Simulation summary

Mg3Cr2O8 in C2221, #20
functional: r2SCAN+U
calculated minimum vertical gap between the valence and conduction bands: 0.46 eV

K2Yb2BiSb in P4mm
functional: r2SCAN+rVV10
calculated minimum vertical gap between the valence and conduction bands: 0.10 eV
calculated SOC-corrected band gap: 0.00 eV

PrGeBO5 in P31, #144
functional: r2SCAN
remark: 4f levels left out
calculated minimum vertical gap between the valence and conduction bands: 4.84 eV

Cu2TiV3(PO4)6 in P1
functional: HSE06
calculated minimum vertical gap between the valence and conduction bands: 0.53 eV